{"formula": "germanium diphosphide (001)", "sg": "Pnma", "xc": "r²SCAN", "E_vac − E_VBM [eV]": 5.8}
{"formula": "MgB₂C₂ (100)", "sg": "Pnnm", "xc": "r2SCAN+rVV10", "E_vac − E_VBM [eV]": 2.7}
{"formula": "La₄BiO₄I (311)", "sg": "Cmmm", "xc": "r²SCAN", "E_vac − E_VBM [eV]": 3.3}
{"formula": "lithium superoxide (110)", "sg": "Cccm", "xc": "r²SCAN", "E_vac − E_VBM [eV]": 5.1}
{"formula": "Sr₂Hf₃S₈ (100)", "sg": "C2/m", "xc": "r2SCAN+rVV10", "E_vac − E_VBM [eV]": 6.8}
{"formula": "K₃LiSiO₄ (001)", "sg": "P2₁/c", "xc": "r²SCAN", "E_vac − E_VBM [eV]": 3.2}
{"formula": "Ag3Cl2F", "sg": "I4/mmm", "case": "(001) surface", "xc": "r²SCAN", "E_vac − E_VBM [eV]": 6.2}
{"formula": "CeCuSe2", "sg": "P21/c", "case": "(11-1) surface", "xc": "r²SCAN", "E_vac − E_VBM [eV]": 4.5}
{"formula": "beta-lithium gallate (010)", "xc": "r²SCAN", "E_vac − E_VBM [eV]": 6.6}
{"formula": "germanium (001)", "sg": "P2₁", "expt.": "Ge (Fd-3m): ionisation energy = 4.8 eV (vacuum-cleaved surface)", "xc": "r²SCAN", "E_vac − E_VBM [eV]": 5.0}
{"formula": "Ca₅P₃ (100)", "sg": "Pnma", "xc": "r2SCAN+rVV10", "E_vac − E_VBM [eV]": 2.6}
{"formula": "Cu3Pt2GaIr6S16", "sg": "I-42m", "case": "(100) surface", "xc": "r²SCAN", "E_vac − E_VBM [eV]": 5.1}
{"formula": "magnesium aluminate (110)", "sg": "I4̄2d", "xc": "r²SCAN", "E_vac − E_VBM [eV]": 6.8}
{"formula": "NiCoMnMo₄B₇N₇Se₂S₆Cl₆ (0001)", "sg": "P3̄", "xc": "r2SCAN+rVV10", "E_vac − E_VBM [eV]": 5.8}
{"formula": "Li4OCl2", "sg": "I4/mmm", "case": "(001) surface", "xc": "r²SCAN", "E_vac − E_VBM [eV]": 6.1}
{"formula": "Li₆Ni₂CuN₃ (112̄0)", "sg": "R3̄", "xc": "r²SCAN", "E_vac − E_VBM [eV]": 2.5}
{"formula": "Al₃SiBC₄ (112̄0)", "sg": "R3m", "xc": "r²SCAN", "E_vac − E_VBM [eV]": 4.7}
{"formula": "Ba₂ReO₄ (001)", "sg": "I4/mmm", "xc": "r²SCAN", "E_vac − E_VBM [eV]": 1.3}
{"formula": "Li₄Be₃O₅ (100)", "sg": "C2", "xc": "r²SCAN", "E_vac − E_VBM [eV]": 4.5}
{"formula": "potassium yttrium pyrophosphate (001)", "sg": "P2₁/c", "xc": "r2SCAN+rVV10", "E_vac − E_VBM [eV]": 6.9}
{"formula": "lithium perchlorate (011)", "sg": "Pnma", "xc": "r²SCAN", "E_vac − E_VBM [eV]": 8.3}
{"formula": "platinum(II) sulfate (211)", "sg": "Im3̄m", "xc": "r²SCAN", "E_vac − E_VBM [eV]": 6.1}
{"formula": "CaSn₂As₂ (0001)", "sg": "R3̄m", "xc": "r2SCAN+rVV10", "E_vac − E_VBM [eV]": 3.8}
{"formula": "lanthanum tantalum oxynitride (130)", "sg": "I2₁2₁2₁", "xc": "r2SCAN+rVV10", "E_vac − E_VBM [eV]": 4.6}
{"formula": "SrSiN₂ (010)", "sg": "Cmce", "xc": "r²SCAN", "E_vac − E_VBM [eV]": 1.9}
{"formula": "lithium aluminum hydride (010)", "sg": "P2₁2₁2", "xc": "r²SCAN", "E_vac − E_VBM [eV]": 6.1}
{"formula": "tetragonal zirconium oxysulfide (001)", "sg": "P4/nmm", "xc": "r²SCAN", "E_vac − E_VBM [eV]": 7.0}
{"formula": "potassium ferrite (010)", "sg": "Cc", "xc": "r²SCAN", "E_vac − E_VBM [eV]": 3.8}
{"formula": "yttrium oxycyanamide (101̄1)", "sg": "P3̄m1", "xc": "r²SCAN", "E_vac − E_VBM [eV]": 5.7}
{"formula": "stibnite-type BiSbSe₃ (100)", "xc": "r2SCAN+rVV10", "E_vac − E_VBM [eV]": 5.5}
{"formula": "Fe₃AlO₆ (111)", "sg": "Ia3̄", "xc": "r2SCAN+U", "E_vac − E_VBM [eV]": 6.3}
{"formula": "HgReCl₆ (0001)", "sg": "P3̄1c", "xc": "r2SCAN+rVV10", "E_vac − E_VBM [eV]": 6.9}